At the r2SCAN meta-GGA level, interstitial B at the coincidence interface of tetragonal MoSi2(110) with N-terminated wurtzite AlN(000-1) (areal solute density 1/0.71 nm⁻², commensurate 4:9 surface cells, θ = 0.1°, ε(AlN) = -2.8%, -3.1%) (remark: this method missed its lab check; an idealized interface, with no sites tried inside the AlN; the fracture surfaces are metastable; the conductor would break within itself first) shows a change in ideal work of separation per segregant atom, Rice-Wang thermodynamic model, segregant on the MoSi2 fracture surface (negative if embrittling) of -0.32 eV and a change in interfacial work of separation ΔW_sep per area, solute on the MoSi2 side after fracture of -0.07 J/m2. At the RPBE level, substitutional P on Si sites at the (101) twin boundary of C54-TiSi2 (Γ = 1/0.80 atoms/nm², orthorhombic axes labelled so that a < b < c) (remark: not checked against measurements) shows a solute-induced change in the work of separation per solute atom in the Rice-Wang model, lowest-energy site on either fracture surface (negative = embrittling) of -0.66 eV. According to RPBE, Mg replacing Co at the coincident-site interface formed by Si-terminated CoSi2(111) and Ta-terminated WC-type TaN(0001) (areal solute density 1/0.86 nm⁻², commensurate 7:12 surface cells, θ = 10.9°, ε(TaN) = -2.2%, -2.2%) (remark: the same calculation in r2SCAN missed its lab check; an idealized interface, with no sites tried inside the TaN; the conductor would break within itself first) has a change in ideal work of separation per segregant atom, Rice-Wang thermodynamic model, segregant on the CoSi2 fracture surface (negative if embrittling) of -0.97 eV. According to RPBE, Bi solute atom in the [001]-tilt Σ5 (310) symmetric grain boundary of bcc Mo (areal solute density 1/0.78 nm⁻²) (remark: only its sign in r2SCAN was checked against measurements) has a solute-induced change in the work of separation per solute atom in the Rice-Wang model, lowest-energy site on either fracture surface (negative = embrittling) of -3.26 eV. According to RPBE, C11b WSi2 with Sn substituted on Si sites at the (112)[1-10] symmetric tilt grain boundary (areal solute density 1/0.82 nm⁻²) (remark: not checked against measurements) has a solute-induced change in the work of separation per solute atom in the Rice-Wang model, lowest-energy site on either fracture surface (negative = embrittling) of -1.40 eV. According to GGA-PBEsol, Ge at the Σ5 (001) twist GB in fcc Ir (areal solute density 1/0.74 nm⁻²) (remark: only its sign in r2SCAN was checked against measurements) has a Rice-Wang change in work of separation per solute atom, solute left in its as-cleaved position (negative if embrittling) of -0.95 eV. At the GGA-PBEsol level, La segregant at the coincidence interface between Cu(111) and β-Si3N4(0001) (areal solute density 1/0.50 nm⁻², commensurate 9:1 surface cells, θ = 0°, ε(Si3N4) = -0.3%, -0.3%) (remark: the same calculation in r2SCAN missed its lab check; an idealized interface, with no sites tried inside the Si3N4; the conductor would break within itself first; the fracture surfaces are metastable) shows a free-surface minus interface segregation energy per solute atom (Rice-Wang, negative = embrittling), with the solute on the Cu fracture surface of -1.53 eV. At the r2SCAN meta-GGA level, Bi at the coincidence interface of Cu(111) with N-terminated wurtzite AlN(000-1) (one solute atom per 0.72 nm², matched at 13:9 surface cells, rotated by 13.9°, AlN strained by -2.2% and -2.2%) (remark: this method missed its lab check; an idealized interface, with no sites tried inside the AlN; the cell's two interfaces act on each other across the thin layer; may depend strongly on the coverage; the fracture surfaces are metastable; the conductor would break within itself first) shows a free-surface minus interface segregation energy per solute atom (Rice-Wang, negative = embrittling), with the solute on the Cu fracture surface of -1.78 eV and a change in work of separation per unit area (solute on the Cu fracture surface) of -0.40 J/m2. At the r2SCAN meta-GGA level, Zn at the coincidence interface of Cu(111) with C-terminated 3C-SiC(-1-1-1) (one solute atom per 0.72 nm², matched at 13:9 surface cells, rotated by 13.9°, SiC strained by -1.4% and -1.4%) (remark: this method missed its lab check; an idealized interface, with no sites tried inside the SiC; includes a transfer of charge that parted faces wouldn't have) shows a change in ideal work of separation per segregant atom, Rice-Wang thermodynamic model, segregant on the SiC fracture surface (negative if embrittling) of -0.37 eV and a change in interfacial work of separation ΔW_sep per area, solute on the SiC side after fracture of -0.08 J/m2. According to r2SCAN meta-GGA, P substituting for Mo at the coincidence interface of tetragonal MoSi2(110) with Si-terminated 3C-SiC(111) (one solute atom per 0.71 nm², matched at 4:9 surface cells, rotated by 0.1°, SiC strained by -2% and -2.3%) (remark: this method missed its lab check; an idealized interface, with no sites tried inside the SiC) has a change in ideal work of separation per segregant atom, Rice-Wang thermodynamic model, segregant on the MoSi2 fracture surface (negative if embrittling) of -0.97 eV and a change in interfacial work of separation ΔW_sep per area, solute on the MoSi2 side after fracture of -0.22 J/m2. According to DD-PBE0, Zr substitution for Hf at the (110) twin boundary in m-HfO2 (charge state 0, one solute atom per 1.15 nm²) (remark: not checked against measurements; the cut leaves faces that lie above the crystal's plain ones) has a solute-induced change in the work of separation per solute atom in the Rice-Wang model, lowest-energy site on either fracture surface (negative = embrittling) of -0.13 eV. According to RPBE, the Mo atom at the coherent Ir/Ru interface with Ir(111) ∥ Ru(0001) (one solute per 0.77 nm² of interface, lattice-matched at 1:1 surface cells with a 0° twist, mismatch strain of 0.5% and 0.5% taken up by Ru) (remark: the same calculation in r2SCAN missed its lab check; an idealized interface, with no sites tried inside the Ru; the conductor would break within itself first) has a free-surface minus interface segregation energy per solute atom (Rice-Wang, negative = embrittling), with the solute on the Ir fracture surface of -0.45 eV. According to GGA-PBEsol, Ru substituting for Al at the Σ3 (112)[1-10] symmetric tilt grain boundary in L1_2 Al3Sc (areal solute density 1/1.64 nm⁻²) (remark: not checked against measurements; the cut leaves faces that lie above the crystal's plain ones) has a Rice-Wang change in work of separation per solute atom, solute left in its as-cleaved position (negative if embrittling) of 1.41 eV. According to GGA-PBEsol, Sb on the Si site at the tetragonal MoSi2(110)‖bcc Ta(110) coincidence interface (one solute per 1.06 nm² of interface, lattice-matched at 3:7 surface cells with a 24.7° twist, mismatch strain of 1.4% and -3.1% taken up by Ta) (remark: the same calculation in r2SCAN missed its lab check; an idealized interface, with no sites tried inside the Ta; the conductor would break within itself first) has a change in ideal work of separation per segregant atom, Rice-Wang thermodynamic model, segregant on the MoSi2 fracture surface (negative if embrittling) of -1.87 eV. At the RPBE+D4 level, Al at the CSL interface of Rh(111) with two graphene layers (area per solute 0.81 nm², commensurate at 13:16 surface cells, twist angle of 13.9°, in-plane strains of -1.6% and -1.6% in the graphene) (remark: the same calculation in r2SCAN missed its lab check; an idealized interface, with no sites tried inside the graphene; its dispersion energy is unsure; its electronic state is unsure) shows a Rice-Wang strengthening energy per solute atom (negative if embrittling) with the solute on the graphene fracture surface of 5.15 eV. At the r2SCAN meta-GGA level, zinc at the coincidence-lattice interface between Ru(0001) and the N-terminated (0001) face of WC-type TaN (areal solute density 1/1.01 nm⁻², commensurate 16:13 surface cells, θ = 13.9°, ε(TaN) = 2.2%, 2.2%) (remark: this method missed its lab check; an idealized interface, with no sites tried inside the TaN; the fracture surfaces are metastable) shows a free-surface minus interface segregation energy per solute atom (Rice-Wang, negative = embrittling), with the solute on the Ru fracture surface of -0.25 eV and a change in work of separation per unit area (solute on the Ru fracture surface) of -0.04 J/m2.